First-principles data

Within ωB97M-V/SMD//B3LYP-D4, the oxidation of the Ge–H bond in the SiGe cluster model Ge(SiH$_{3}$)$_{2}$(OH)–H by H$_{2}$O$_{2}$ in aqueous solution (3 further explicit waters, etchant at 1 mol/L, multistep oxidation) (remark: this method missed its lab check; the change with temperature is unreliable; probably too high, as this functional overestimates saddles with a long O-O bond; ωB97M-V's barriers for Ge and SiGe are far above those from measured etch rates) is found to have an overall free-energy barrier ΔG‡ (80 °C, largest climb from the reactants or any earlier minimum) of 161.0 kJ/mol and a log10(k$_{Eyring}$/s⁻¹) per bond at 80 °C with 1 mol/L etchant of -10.9. A1 (fcc) Cu as an ideal crystal (pulled normal to (114) at 0 K with the lateral lattice held and no shear, in its smallest cell, which allows no slip, tension positive) was studied in DFT (r2SCAN), where its normal traction at 0% strain equals 0.0 GPa, its normal traction at 3% strain equals 5.8 GPa, its normal traction at 6% strain equals 10.4 GPa, its normal traction at 9% strain equals 14.2 GPa, its normal traction at 12% strain equals 17.2 GPa and its normal traction at 15% strain equals 19.6 GPa. Within harmonic transition-state theory on r²SCAN+rVV10//rev-vdW-DF2, the step in which adsorbed Ti(CH$_{3}$)Cl$_{3}$ and adsorbed SiCl$_{3}$ react to give adsorbed Ti(CH$_{3}$)Cl$_{2}$ and adsorbed SiCl$_{4}$ on Si/Ti-terminated Ti$_{5}$Si$_{3}$(0001) (remark: the same calculation in rev-vdW-DF2 missed its lab check on barriers; run without spin, with rev-vdW-DF2's change with spin added; the program warned about an electronic state; the path may rise further; only an estimate, as no saddle converged) is found to have a log10 of the forward rate constant in s⁻¹ at 200 °C, per site at unit coverages of -28.4, a log10 of the forward rate constant in s⁻¹ at 300 °C, per site at unit coverages of -20.8, a log10 of the forward rate constant in s⁻¹ at 400 °C, per site at unit coverages of -15.5 and a log10 of the backward rate constant in site⁻¹ s⁻¹ at 300 °C and unit coverages of -16.3. Within RPBE on r²SCAN+rVV10 geometries, a shorted capacitor of wurtzite Al0.67Sc0.33N (0001) between Mo(110) electrodes (8 cation planes thick, ordered alloy with zigzag chains of the rarer cation, bcc Mo strained to fit the film, abrupt single-domain model, with 1/3 N added for each outermost cation at its top interface) (remark: not checked against measurements; an electrode reconstructed; such voltages were far off in lab checks, mostly with the wrong sign) is found to have a built-in potential at zero displacement field (top minus bottom electron barrier) of 0.13 V. Within PBEsol on HSE06 geometries, the vacancy–selenium complex (VGa–SeAs) in zincblende GaAs (F$\bar{4}$3m, no. 216) (charge -1, spin 1/2, about Cs symmetry, nucleus: As with 4 Ga at 2.45 to 2.47 Å, 4.15 Å from the atom with the most spin, mean of 2 alike) (remark: probably depends on the cell's size; rough, as it's sensitive to the k-mesh) is found to have a ⁷⁵As NQCC of -5.37 MHz. tetragonal (P42/nmc) Hf0.5Zr0.5O2 with N on 3.12% of the anion sites and compensating vacancies on 1.56% of the O sites (clamped to the polar phase's (111) plane at 0% biaxial strain, in its own lowest orientation, one quasi-random Hf16Zr16O61N2 cell) was studied in HSE06 on r²SCAN+rVV10 geometries (remark: not checked against measurements), where its highest occupied electronic level measured from that of the polar Pca2_1 film, with energies lined up at the anions equals 0.14 eV and its ΔE$_{CBM}$ vs polar Pca21 film (anion alignment) equals 0.67 eV. Within r²SCAN-D4//ωB97X-D3(BJ), the gas-phase ligand exchange SnH3(CH3) + BH3 → SnH4 + BH2CH3 (remark: not checked against measurements) is found to have a ΔH of reaction at 298 K of -38.4 kJ/mol. Within r²SCAN+rVV10, the reaction O-H* + O-Ta(NMe2)4* → (O)2Ta(NMe2)3* + HNMe2 (later ligand exchange; following O-H* + Ta(NMe2)5 → O-Ta(NMe2)4* + HNMe2; the grafted Ta is bonded to one O of the surface) on α-Al$_{2}$O$_{3}$(0001) bearing 15.3 bridging OH per nm² (hydroxylated) (1.37 nm² cell) is found to have a slab HOMO energy vs. vacuum before reaction of -4.37 eV, an E$_{LUMO}$ of the slab vs. vacuum (before the step) of -1.15 eV and an outward dipole moment of the cell at the transition state relative to the unreacted surface of 0.23 e Å. Within transition-state theory on RPBE with PBEsol's prefactor, a single Co adatom on Rh(111) under 3% of biaxial tension (remark: not checked against measurements) is found to have a Γ$_{hop}$ per path in the easiest direction at 25 °C of 8e+08 s⁻¹, a Γ$_{hop}$ per path in the easiest direction at 100 °C of 4.3e+09 s⁻¹, a Γ$_{hop}$ per path in the easiest direction at 250 °C of 3e+10 s⁻¹ and a Γ$_{hop}$ per path in the easiest direction at 400 °C of 8.8e+10 s⁻¹. Within hybrid DFT (HSE06), interstitial H in a stack of amorphous SiO2 between TaN(001) electrodes with 4.0 more O per nm² (3.2 Å inside the electrode from interface 1, 8.0×10¹³ per cm²) (remark: one site in one model; only its sign was checked against measurements) is found to have a shift in electron barrier height (positive if the EWF increases) of -0.09 eV. A sodium substitutional on yttrium (NaY) in YAG (Y$_{3}$Al$_{5}$O$_{12}$) (Ia$\bar{3}$d, no. 230) was studied in DD-RSH-CAM (remark: this charge state isn't settled), where its nearest-neighbour distance d$_{NN}$ of Na (neighbour: O), charge +4 equals 2.14 Å, its Δr(Na) from the lattice site, q = +4 equals 0.54 Å, its nearest-neighbour distance d$_{NN}$ of Na (neighbour: O), charge +3 equals 2.18 Å and its Δr(Na) from the lattice site, q = +3 equals 0.52 Å. TiSi$_{2}$ (Cmcm, no. 63) (C49 structure, axes a < c < b, in tension along [001], other stresses relaxed) was studied in DFT (r2SCAN) (remark: past the first instability in r2SCAN), where its spacing of the Si-Si neighbours stretched most by the load at 15% strain in tension equals 2.661 Å, its spacing of the Si-Si neighbours stretched most by the load at 17.5% strain in tension equals 2.688 Å, its spacing of the Si-Si neighbours stretched most by the load at 20% strain in tension equals 2.715 Å and its spacing of the Si-Si neighbours stretched most by the load at 22.5% strain in tension equals 2.738 Å. Within r²SCAN+rVV10, β-phase Si$_{3}$N$_{4}$(10$\bar{1}$0) with 4.5 NH$_{2}$ and 4.5 NH per square nanometre and OH adsorbed on it (coverage 0.76 per nm², intact) (remark: at best metastable, as a reacted form is lower in r2SCAN+rVV10; a bond of the surface opens) is found to have an adsorbate charge state from Bader charge analysis (net charge, electron gain negative) of -0.88 e, a shift in the local vacuum level above the surface upon adsorption of 0.07 eV and an unsigned net spin moment of the adsorbate by Hirshfeld population analysis of 0.00 Bohr magnetons. Within PBE0-D3(BJ)//ωB97X-D3(BJ), the gas-phase dissociative ionization e⁻ + Cr(CO)5(NCMe) → Cr(CO)5⁺ + MeCN + 2 e⁻ (NCMe: acetonitrile) (remark: not checked against measurements; the double hybrid and the other functionals disagree; a ground state's spin is unsure) is found to have a thermochemical onset at 0 K of 9.31 eV. The oxygen–beryllium complex (ON–BeGa) in wurtzite GaN (P6$_{3}$mc, no. 186) (charge 0, atom: O with 3 Ga at 1.95 Å and 1 Be at 2.34 Å, part of the defect) was studied in r²SCAN ΔSCF (remark: such values missed their lab check), where its O 1s core-level shift with respect to O_N in the +1 charge state equals -0.95 eV, its O 1s BE shift due to initial-state effects, relative to the O-on-N defect at q = +1 equals -1.07 eV and its core-hole screening contribution to the O 1s binding-energy shift with respect to substitutional O_N with charge +1 equals 0.12 eV. Within r²SCAN with HSE06 band edges, a Bi substitutional on Al in magnesium aluminate spinel (Fd-3m, no. 227) (at the chemical-potential limit giving the lowest formation energy, Δμ(Bi) = -1.56 eV, Δμ(Al) = -6.77 eV (elemental references)) (remark: not checked against measurements) is found to have an E$_{f}$(q = +1, E$_{F}$ = E$_{VBM}$) of 0.47 eV, an E$_{f}$(q = 0, E$_{F}$ = E$_{VBM}$) of 3.17 eV, an E$_{f}$(q = -1, E$_{F}$ = E$_{VBM}$) of 9.49 eV, an E$_{f}$(q = -2, E$_{F}$ = E$_{VBM}$) of 15.81 eV and an energy of defect formation with the Fermi level at the gap centre of 3.17 eV. The etch step Cl2(g) → Cl (on 1 Hf and 1 O) + Cl (on 2 Hf), with the surface's Hf-O formed, and Hf-O parted (Cl2 breaking its Cl-Cl bond) on bare monoclinic HfO2(001) (1.06 nm² cell) was studied in HSE06-D3(BJ)//r²SCAN+rVV10 (remark: not checked against measurements; a barrierless path may exist; a higher saddle may lie on the way; the saddle covers only a later part of the step; the saddle may be that of another motion; the surface is metastable, as it has a lower form), where its activation energy from the initial state equals 0.00 eV, its E$_{TS}$ relative to the separated reactants equals -1.55 eV and its overall energy barrier (largest energy rise from any state to any later state) equals 0.00 eV. Within LAK on r²SCAN geometries, a Ga atom (bonded to 5 O; to 4 O without the defect; 3.78 Å from the defect) at an O vacancy holding two H (charge 0; as two H on metals; the missing O was bonded to 3 Ga; nearest metals Ga at 1.6 Å, Ga at 2.0 Å, Ga at 2.1 Å, Ga at 3.0 Å and Ga at 3.6 Å) in amorphous Ga2O3 (remark: such values missed their lab check; a learned potential made the glass) is found to have a ⁷¹Ga NMR quadrupolar coupling parameter C_Q of -18.3 MHz. Within LC-ωPBE-D3(BJ)/SMD//B3LYP-D4, the reaction of H$_{3}$O⁺(aq) with the low-k SiOCH model cluster Si(CH$_{3}$)(OH)$_{2}$-CH$_{3}$ that hydrolyzes the Si–C bond (3 further explicit waters, etchant at 1 mol/L, dissociative path) (remark: this method missed its lab check; no saddle was found, so a constrained structure stands in for it; probably too high, as the hydronium must stay beside the bond) is found to have a Gibbs energy of the Si–O bond-forming transition state (TS2) at 25 °C measured from the reactants at infinite separation of 124.7 kJ/mol. A Hf atom (bonded to 4 Br, and to 4 O of the surface) of intact adsorbed HfBr4 on hydroxylated (001) face of anatase-phase TiO$_{2}$ bearing 4.7 terminal OH groups per square nanometer (coverage 0.78 per nm²) was studied in r²SCAN+rVV10 (remark: the real surface's full reconstruction is left out), where its min. Hf-Br bond distance equals 2.77 Å, its longest Hf–Br bond equals 2.87 Å, its minimum Hf–O bond distance to the substrate equals 2.08 Å, its distance from Hf to the farthest surface O atom bonded to it equals 2.19 Å and its vertical distance above the highest heavy atom of the adsorbate-free surface equals -0.4 Å. Hf on Se's site in free-standing monolayer 2H-MoSe2 was studied in hybrid DFT (HSE06) (remark: such values missed their lab check), where its E(0/+) - E$_{VBM}$ equals 0.22 eV, its E$_{CBM}$ - E(0/+) equals 1.76 eV and its ε(+1/0) − E$_{vac}$ equals -5.51 eV. Those unreacted Ge-H bonds that were held in place (9 per cell) around the step SiH2Cl2(g) → SiHCl2* + H* (at two bonded surface atoms (bare Ge and bare Ge)) on otherwise H-passivated (110) surface of Ge (1.4 nm² cell) was studied in finite-field PBEsol (remark: not checked against measurements; the product may have lower forms; each bond is taken as a local mode), where its sum of the infrared intensities of their stretching vibrations after the step, for light polarized along the surface normal equals 97 km/mol. one Se atom on free-standing graphene with a single C vacancy whose 3 rim atoms are replaced by N (at the transition state for passing through) was studied in r²SCAN+rVV10 (remark: bonds of the sheet break open; within the noise), where its 3rd highest harmonic normal-mode frequency of the guest with all host atoms frozen equals 58 cm-1. Within LAK on r²SCAN geometries, an In atom (bonded to 6 O; 3.84 Å from the defect) at an O vacancy with one H 2.7 Å away (charge -1; as H on metal; the missing O was bonded to 3 In; the metals nearest to the vacant site are Ga at 1.6 Å, In at 2.1 Å, In at 2.1 Å, In at 2.2 Å and In at 3.9 Å) in amorphous In-Ga-Zn oxide (In:Ga:Zn = 10:1:1) (remark: such values missed their lab check, which had only other elements; a learned potential made the glass; it may ionize in a larger cell; metals trap two of the electrons, and in HSE06 such forms are almost never as stable as charge +1) is found to have a ¹¹⁵In quadrupolar coupling constant C_Q of 172 MHz. An ordered monolayer of the carboxylic acid C9H18O2 (R-COOH → RCOO* + ½ H2, R = octyl) on pristine Ni(111) (3.85 molecules per nm², 1 per cell) was studied in optB88-vdW on rev-vdW-DF2 geometries (remark: this kind of calculation missed its lab check; such changes were mostly too negative; noisy by about 0.05 eV), where its work function shift relative to the uncoated surface equals -1.33 eV. Within HSE06 on r²SCAN geometries, an In atom (bonded to 5 O; 3.72 Å from the defect) at interstitial H (charge -1; as H on metal; nearest metals In at 1.7 Å, Zn at 1.8 Å, In at 2.1 Å, In at 3.3 Å and In at 3.4 Å) in amorphous In-Zn oxide (In:Zn = 2:1) (remark: such values missed their lab check, which had only other elements; a learned potential made the glass; usually not the lowest form at this charge) is found to have a ¹¹⁵In quadrupolar coupling constant C_Q of -174 MHz. Within r²SCAN + defect scattering theory, the vacancy–carbon complex (V$_{Al}$–C$_{i}$) in Al$_{3}$Ta (I4/mmm, no. 139) (vacancy on the 4d Al site, D022 structure) (remark: not checked against measurements; only the initial slope, as a whole at.% may add far less; spin-orbit coupling would change it) is found to have a Δρ$_{0}$,avg/c in the dilute limit of 90.2 μΩ cm per at.%, a Δρ$_{0}$,a/c in the dilute limit of 83.5 μΩ cm per at.% and a dilute-limit defect resistivity per at.% for current along c of 104 μΩ cm per at.%. Within r²SCAN molecular dynamics, one impact of a neutral 25 eV Ar atom on O/Mo(110) (2×1), θ = 0.5 ML, threefold-hollow adsorption (incident along the normal, on a line that passes 0.97 Å from Mo 0.1 Å below the top and 1.70 Å from Mo at the top, slab at 0 K, depths below the host's highest atom, negative above it) (remark: one trajectory, not a mean) is found to have a projectile nearest-neighbour distance after 1.2 fs of 3.75 Å, a projectile nearest-neighbour distance after 7.1 fs of 3.28 Å, a projectile nearest-neighbour distance after 13 fs of 2.88 Å, a projectile nearest-neighbour distance after 19 fs of 2.33 Å, a projectile nearest-neighbour distance after 25.4 fs of 1.80 Å and a projectile nearest-neighbour distance after 30.2 fs of 1.64 Å. the elementary step CHNH$_{2}$* → CHNH* + H* on D0₂₃-type ZrAl$_{3}$(110) with Al termination was studied in harmonic transition-state theory on r²SCAN+rVV10//rev-vdW-DF2 (remark: the same calculation in rev-vdW-DF2 missed its lab check on barriers), where its lg(k$_{fwd}$/s⁻¹) at 200 °C equals 3.3, its lg(k$_{fwd}$/s⁻¹) at 300 °C equals 5.0, its lg(k$_{fwd}$/s⁻¹) at 400 °C equals 6.1 and its log10 of the backward rate constant in site⁻¹ s⁻¹ at 300 °C and unit coverages equals -0.7. a regular Sn-Al bond with added 2 H near the interface of amorphous Al2O3 on SnO(001) (0.7 Å into the SnO from interface 1) was studied in HSE06+D3(BJ) (remark: one site in one model; the passivant doesn't stay bonded at the defect; the defect moves or rebonds away from this site; not checked against measurements), where its reaction energy ΔE of passivation by atom exchange with H$_{2}$ molecules, for a Fermi level in the middle of the SnO band gap (ΔE < 0 if exothermic) equals -0.73 eV. An aluminum interstitial (Al$_{i}$) in wurtzite AlN (P6$_{3}$mc, no. 186) (net spin 0 μB at charge +3 and 1 μB at charge +2, in a metastable form at charge +2) was studied in HISS (remark: one charge is never the lowest (negative U)), where its generalized coordinate change ΔQ, charge states +3/+2 equals 5.33 amu^½ Å and its largest atomic displacement between the +3 and +2 charge states equals 0.65 Å. Within LC-ωPBE-D3(BJ)/SMD//B3LYP-D4, the aqueous cleavage of the Si-Si bond of SiH(SiH3)2-SiH3 (a cluster model of silicon) by HF (6 further explicit waters, etchant at 1 mol/L, direct path with no adduct) (remark: this method missed its lab check; the change with temperature is unreliable) is found to have a log10(k$_{Eyring}$/s⁻¹) per bond at 80 °C with 1 mol/L etchant of -8.3.